Simulation summary

1. CCC(C)O(a) → CCO(a) + C2(a) on the ruthenium (10-11) surface: harmonic transition-state theory on r²SCAN+rVV10//rev-vdW-DF2 (remark: the same calculation in rev-vdW-DF2 missed its lab check on barriers) log₁₀ of the forward rate constant kf (s⁻¹) at 200 °C 5.9, log₁₀ of the forward rate constant kf (s⁻¹) at 300 °C 7.1, log₁₀ of the forward rate constant kf (s⁻¹) at 400 °C 8.0, log10(k_rev/s⁻¹) at 300 °C, per site at unit coverages 1.1
2. the reaction Mo((CH3)3CN)2(N(CH3)2)* → Mo((CH3)3CN)2* + N(CH3)2* on Mo(321): harmonic transition-state theory on optB88-vdW//rev-vdW-DF2 (remark: the same calculation in rev-vdW-DF2 missed its lab check on barriers) log₁₀ of the forward rate constant kf (s⁻¹) at 200 °C 7.4, log₁₀ of the forward rate constant kf (s⁻¹) at 300 °C 8.5, log₁₀ of the forward rate constant kf (s⁻¹) at 400 °C 9.3, log10(k_rev/s⁻¹) at 300 °C, per site at unit coverages -2.0